{"compound": "amorphous indium gallium zinc oxide with an atomic ratio of In:Ga:Zn = 2:2:1", "system": "H atom (neighbours Ga at 1.67 Å (which has 4 O), Zn at 1.68 Å (4 O); nearest O at 2.42 and 2.63 Å) at interstitial H (charge -1; as H on metal; nearest metals Ga at 1.7 Å, Zn at 1.7 Å, In at 3.0 Å, Ga at 3.0 Å and In at 3.2 Å)", "method": "LAK on r2SCAN geometries", "remark": "such values missed their lab check, which had only other elements; a learned potential made the glass; usually not the lowest form at this charge; includes a lasting rearrangement of the glass", "C_Q (e²qQ/h) of ²H [MHz]": 0.065, "quadrupolar asymmetry": 0.51}
{"compound": "InGaZnO4 (amorphous, quench rate = 270 K/ps)", "system": "H atom (neighbours Zn at 1.74 Å (which has 4 O), In at 1.98 Å (5 O), Zn at 2.10 Å (4 O); nearest O at 2.43 and 2.51 Å) at interstitial H (charge -1; as H on metal; nearest metals Zn at 1.7 Å, In at 2.0 Å, Zn at 2.1 Å, Ga at 2.7 Å and Ga at 3.4 Å)", "method": "r2SCAN", "remark": "such values missed their lab check, which had only other elements; a learned potential made the glass; usually not the lowest form at this charge; the sign means little, as η is near 1", "C_Q (e²qQ/h) of ²H [MHz]": -0.034, "quadrupolar asymmetry": 0.96}
{"compound": "amorphous indium zinc oxide with an atomic In:Zn ratio of 1:3", "system": "H atom (neighbours Zn at 1.65 Å (which has 4 O), Zn at 1.68 Å (3 O); nearest O at 2.53 and 2.75 Å) at an O vacancy holding one H (charge -1; as H on metal; the missing O was bonded to 4 Zn; nearest metals Zn at 1.3 Å, Zn at 1.7 Å, Zn at 1.7 Å, Zn at 2.8 Å and In at 3.3 Å)", "method": "HSE06 on r2SCAN geometries", "remark": "such values missed their lab check, which had only other elements; a learned potential made the glass; it may ionize in a larger cell; metals trap two of the electrons, and in HSE06 such forms are almost never as stable as charge +1; includes a lasting rearrangement of the glass", "C_Q (e²qQ/h) of ²H [MHz]": 0.066, "quadrupolar asymmetry": 0.43}
{"compound": "non-crystalline In2O3", "system": "H atom (of a hydroxyl; nearest O at 0.971 and 2.28 Å; its O has In at 2.17 Å (which has 5 O), In at 2.19 Å (5 O), In at 2.61 Å (6 O)) at an O vacancy holding two H (charge +2; as one H on metal and a hydroxyl; the missing O was bonded to 4 In; nearest metals In at 1.9 Å, In at 2.2 Å, In at 2.3 Å, In at 2.5 Å and In at 3.7 Å)", "method": "r2SCAN", "remark": "such values missed their lab check, which had only other elements; a learned potential made the glass", "C_Q (e²qQ/h) of ²H [MHz]": 0.288, "quadrupolar asymmetry": 0.06}
{"compound": "amorphous indium gallium zinc oxide with an atomic ratio of In:Ga:Zn = 1:3:2", "system": "H atom (of a hydroxyl; nearest O at 0.974 and 2.28 Å; its O has Zn at 2.13 Å (which has 4 O), In at 2.24 Å (5 O), In at 2.31 Å (5 O)) at interstitial H (charge -1; as a hydroxyl; nearest metals Zn at 2.6 Å, In at 2.6 Å, In at 2.7 Å, Ga at 3.0 Å and Ga at 3.1 Å)", "method": "r2SCAN", "remark": "such values missed their lab check, which had only other elements; a learned potential made the glass; metals trap two of the electrons, and in HSE06 such forms are almost never as stable as charge +1", "C_Q (e²qQ/h) of ²H [MHz]": 0.277, "quadrupolar asymmetry": 0.01}
{"compound": "non-crystalline Ga2O3", "system": "H atom (of a hydroxyl; nearest O at 1.002 and 1.64 Å; its O has Ga at 1.87 Å (which has 4 O), Ga at 1.95 Å (5 O)) at interstitial H (charge +1; as a hydroxyl; nearest metals Ga at 2.4 Å, Ga at 2.4 Å, Ga at 2.7 Å, Ga at 2.7 Å and Ga at 2.7 Å)", "method": "r2SCAN", "remark": "such values missed their lab check, which had only other elements; a learned potential made the glass", "C_Q (e²qQ/h) of ²H [MHz]": 0.184, "quadrupolar asymmetry": 0.08}
{"compound": "amorphous gallium zinc oxide with an atomic Ga:Zn ratio of 5:1", "system": "H atom (of a hydroxyl; nearest O at 0.964 and 2.08 Å; its O has Ga at 1.88 Å (which has 5 O), Zn at 2.20 Å (5 O)) at interstitial H (charge -1; as a hydroxyl; nearest metals Ga at 2.6 Å, Zn at 2.7 Å, Ga at 3.1 Å, Ga at 3.2 Å and Ga at 3.3 Å)", "method": "r2SCAN", "remark": "such values missed their lab check, which had only other elements; a learned potential made the glass; metals trap two of the electrons, and in HSE06 such forms are almost never as stable as charge +1; includes a lasting rearrangement of the glass", "C_Q (e²qQ/h) of ²H [MHz]": 0.300, "quadrupolar asymmetry": 0.02}
{"compound": "amorphous indium gallium zinc oxide with an atomic ratio of In:Ga:Zn = 3:1:2", "system": "H atom (of a hydroxyl; nearest O at 0.971 and 2.22 Å; its O has Zn at 2.08 Å (which has 4 O), In at 2.24 Å (6 O), In at 2.24 Å (5 O)) at interstitial H (charge -1; as a hydroxyl; nearest metals Zn at 2.4 Å, Zn at 2.4 Å, In at 2.6 Å, In at 2.7 Å and In at 2.9 Å)", "method": "r2SCAN", "remark": "such values missed their lab check, which had only other elements; a learned potential made the glass; the structure isn't a minimum in HSE06; it may ionize in a larger cell; metals trap two of the electrons, and in HSE06 such forms are almost never as stable as charge +1; includes a lasting rearrangement of the glass", "C_Q (e²qQ/h) of ²H [MHz]": 0.282, "quadrupolar asymmetry": 0.04}
{"compound": "amorphous indium gallium zinc oxide with an atomic ratio of In:Ga:Zn = 4:1:1", "system": "H atom (of a hydroxyl; nearest O at 1.014 and 1.56 Å; its O has In at 2.10 Å (which has 5 O), In at 2.13 Å (5 O)) at interstitial H (charge -1; as a hydroxyl; nearest metals In at 2.4 Å, In at 2.4 Å, In at 2.5 Å, In at 2.9 Å and Ga at 3.0 Å)", "method": "HSE06 on r2SCAN geometries", "remark": "such values missed their lab check, which had only other elements; a learned potential made the glass; metals trap two of the electrons, and in HSE06 such forms are almost never as stable as charge +1; includes a lasting rearrangement of the glass", "C_Q (e²qQ/h) of ²H [MHz]": 0.156, "quadrupolar asymmetry": 0.11}
{"compound": "amorphous indium gallium zinc oxide with an atomic ratio of In:Ga:Zn = 1:3:6", "system": "H atom (neighbours In at 2.04 Å (which has 5 O), In at 2.05 Å (5 O); nearest O at 2.49 and 2.53 Å) at an O vacancy holding one H (charge +1; as H on metal; the missing O was bonded to 2 In, 1 Ga and 1 Zn; nearest metals In at 1.8 Å, Zn at 2.2 Å, Ga at 2.2 Å, In at 2.5 Å and Zn at 3.4 Å)", "method": "r2SCAN", "remark": "such values missed their lab check, which had only other elements; a learned potential made the glass; includes a lasting rearrangement of the glass; the sign means little, as η is near 1", "C_Q (e²qQ/h) of ²H [MHz]": 0.025, "quadrupolar asymmetry": 0.90}
{"compound": "amorphous indium gallium zinc oxide with an atomic ratio of In:Ga:Zn = 5:1:6", "system": "H atom (of a hydroxyl; nearest O at 0.998 and 1.73 Å; its O has Zn at 2.10 Å (which has 4 O), In at 2.28 Å (5 O), In at 2.36 Å (6 O)) at interstitial H (charge +1; as a hydroxyl; nearest metals Zn at 2.5 Å, In at 2.6 Å, In at 2.7 Å, In at 3.1 Å and Ga at 3.2 Å)", "method": "LAK on r2SCAN geometries", "remark": "such values missed their lab check, which had only other elements; a learned potential made the glass", "C_Q (e²qQ/h) of ²H [MHz]": 0.199, "quadrupolar asymmetry": 0.05}
{"compound": "amorphous In-Ga-Zn oxide (In:Ga:Zn = 1:4:1)", "system": "H atom (neighbours Zn at 1.58 Å (which has 4 O), Ga at 1.79 Å (4 O); nearest O at 2.38 and 2.43 Å) at interstitial H (charge -1; as H on metal; nearest metals Zn at 1.6 Å, Ga at 1.8 Å, Ga at 2.7 Å, Ga at 3.4 Å and Ga at 3.4 Å)", "method": "LAK on r2SCAN geometries", "remark": "such values missed their lab check, which had only other elements; a learned potential made the glass; usually not the lowest form at this charge", "C_Q (e²qQ/h) of ²H [MHz]": 0.071, "quadrupolar asymmetry": 0.36}
{"compound": "amorphous In-Ga-Zn oxide (In:Ga:Zn = 5:1:3)", "system": "H atom (of a hydroxyl; nearest O at 0.984 and 1.91 Å; its O has In at 2.18 Å (which has 6 O), In at 2.19 Å (6 O), In at 2.27 Å (5 O)) at interstitial H (charge +1; as a hydroxyl; nearest metals In at 2.3 Å, In at 2.5 Å, In at 2.6 Å, Ga at 2.6 Å and In at 3.2 Å)", "method": "r2SCAN", "remark": "such values missed their lab check, which had only other elements; a learned potential made the glass", "C_Q (e²qQ/h) of ²H [MHz]": 0.239, "quadrupolar asymmetry": 0.05}
{"compound": "amorphous In-Ga-Zn oxide (In:Ga:Zn = 3:1:1)", "system": "H atom (of a hydroxyl; nearest O at 0.975 and 2.06 Å; its O has Zn at 2.12 Å (which has 4 O), In at 2.22 Å (6 O), In at 2.23 Å (5 O)) at interstitial H (charge +1; as a hydroxyl; nearest metals In at 2.5 Å, Zn at 2.6 Å, In at 2.8 Å, In at 2.8 Å and Zn at 2.8 Å)", "method": "LAK on r2SCAN geometries", "remark": "such values missed their lab check, which had only other elements; a learned potential made the glass; includes a lasting rearrangement of the glass", "C_Q (e²qQ/h) of ²H [MHz]": 0.270, "quadrupolar asymmetry": 0.03}
{"compound": "amorphous gallium zinc oxide with an atomic Ga:Zn ratio of 2:1", "system": "H atom (neighbours Zn at 1.58 Å (which has 2 O), Zn at 1.69 Å (3 O); nearest O at 2.47 and 2.68 Å) at interstitial H (charge -1; as H on metal; nearest metals Zn at 1.6 Å, Zn at 1.7 Å, Zn at 2.4 Å, Zn at 2.8 Å and Ga at 3.5 Å)", "method": "LAK on r2SCAN geometries", "remark": "such values missed their lab check, which had only other elements; a learned potential made the glass; usually not the lowest form at this charge; includes a lasting rearrangement of the glass", "C_Q (e²qQ/h) of ²H [MHz]": 0.068, "quadrupolar asymmetry": 0.52}
{"compound": "amorphous indium gallium zinc oxide with an atomic ratio of In:Ga:Zn = 10:1:1", "system": "H atom (neighbours In at 1.99 Å (which has 4 O), In at 2.21 Å (5 O), In at 2.36 Å (5 O); nearest O at 2.69 and 2.73 Å) at an O vacancy holding two H (charge +2; as one H on metal and a hydroxyl; the missing O was bonded to 4 In; nearest metals In at 2.1 Å, In at 2.2 Å, In at 2.3 Å, In at 2.3 Å and In at 3.4 Å)", "method": "r2SCAN", "remark": "such values missed their lab check, which had only other elements; a learned potential made the glass", "C_Q (e²qQ/h) of ²H [MHz]": 0.021, "quadrupolar asymmetry": 0.73}
{"compound": "amorphous Ga-Zn oxide (Ga:Zn = 1:1)", "system": "H atom (of a hydroxyl; nearest O at 0.977 and 1.91 Å; its O has Ga at 1.85 Å (which has 4 O), Zn at 2.03 Å (4 O), Zn at 2.47 Å (3 O)) at interstitial H (charge -1; as a hydroxyl; nearest metals Ga at 2.5 Å, Ga at 2.5 Å, Zn at 2.5 Å, Zn at 2.6 Å and Zn at 2.8 Å)", "method": "r2SCAN", "remark": "such values missed their lab check, which had only other elements; a learned potential made the glass; metals trap two of the electrons, and in HSE06 such forms are almost never as stable as charge +1", "C_Q (e²qQ/h) of ²H [MHz]": 0.248, "quadrupolar asymmetry": 0.05}
{"compound": "amorphous indium gallium zinc oxide with an atomic ratio of In:Ga:Zn = 2:1:2", "system": "H atom (neighbours In at 1.86 Å (which has 5 O), In at 1.96 Å (5 O); nearest O at 2.63 and 2.71 Å) at interstitial H (charge -1; as H on metal; nearest metals In at 1.9 Å, In at 2.0 Å, Zn at 3.1 Å, Zn at 3.3 Å and Zn at 3.5 Å)", "method": "r2SCAN", "remark": "such values missed their lab check, which had only other elements; a learned potential made the glass; usually not the lowest form at this charge; includes a lasting rearrangement of the glass", "C_Q (e²qQ/h) of ²H [MHz]": 0.067, "quadrupolar asymmetry": 0.07}
{"compound": "amorphous indium gallium oxide with an atomic In:Ga ratio of 2:1", "system": "H atom (neighbours In at 1.88 Å (which has 5 O), In at 1.96 Å (5 O); nearest O at 2.54 and 2.58 Å; H at 2.28 Å) at an O vacancy holding two H (charge 0; as two H on metals; the missing O was bonded to 3 In and 1 Ga; nearest metals Ga at 1.9 Å, In at 2.2 Å, In at 2.3 Å, In at 2.5 Å and In at 3.4 Å)", "method": "LAK on r2SCAN geometries", "remark": "such values missed their lab check, which had only other elements; a learned potential made the glass", "C_Q (e²qQ/h) of ²H [MHz]": 0.044, "quadrupolar asymmetry": 0.66}
{"compound": "amorphous indium gallium oxide with an atomic In:Ga ratio of 1:1", "system": "H atom (neighbours Ga at 1.60 Å (which has 3 O), In at 1.92 Å (5 O); nearest O at 2.37 and 2.51 Å) at interstitial H (charge -1; as H on metal; nearest metals Ga at 1.6 Å, In at 1.9 Å, Ga at 2.7 Å, In at 2.9 Å and Ga at 3.0 Å)", "method": "r2SCAN", "remark": "such values missed their lab check, which had only other elements; a learned potential made the glass; usually not the lowest form at this charge", "C_Q (e²qQ/h) of ²H [MHz]": 0.101, "quadrupolar asymmetry": 0.03}
{"compound": "amorphous gallium zinc oxide with an atomic Ga:Zn ratio of 1:5", "system": "H atom (neighbours Ga at 1.61 Å (which has 3 O), Zn at 1.96 Å (4 O); nearest O at 2.46 and 2.60 Å) at interstitial H (charge -1; as H on metal; nearest metals Ga at 1.6 Å, Zn at 2.0 Å, Zn at 2.8 Å, Zn at 2.9 Å and Zn at 3.1 Å)", "method": "r2SCAN", "remark": "such values missed their lab check, which had only other elements; a learned potential made the glass; usually not the lowest form at this charge; includes a lasting rearrangement of the glass", "C_Q (e²qQ/h) of ²H [MHz]": 0.074, "quadrupolar asymmetry": 0.07}
{"compound": "amorphous indium gallium zinc oxide with an atomic ratio of In:Ga:Zn = 3:2:1", "system": "H atom (neighbours Ga at 1.56 Å (which has 4 O); nearest O at 2.43 and 2.60 Å) at interstitial H (charge -1; as H on metal; nearest metals Ga at 1.6 Å, In at 2.5 Å, In at 2.7 Å, Ga at 3.2 Å and Ga at 3.3 Å)", "method": "HSE06 on r2SCAN geometries", "remark": "such values missed their lab check, which had only other elements; a learned potential made the glass; usually not the lowest form at this charge; includes a lasting rearrangement of the glass", "C_Q (e²qQ/h) of ²H [MHz]": 0.082, "quadrupolar asymmetry": 0.09}
{"compound": "amorphous indium zinc oxide with an atomic In:Zn ratio of 1:5", "system": "H atom (neighbours Zn at 1.66 Å (which has 3 O), Zn at 1.92 Å (4 O); nearest O at 2.45 and 2.49 Å) at interstitial H (charge -1; as H on metal; nearest metals Zn at 1.7 Å, Zn at 1.9 Å, In at 2.5 Å, Zn at 2.6 Å and Zn at 2.7 Å)", "method": "LAK on r2SCAN geometries", "remark": "such values missed their lab check, which had only other elements; a learned potential made the glass; usually not the lowest form at this charge", "C_Q (e²qQ/h) of ²H [MHz]": 0.061, "quadrupolar asymmetry": 0.13}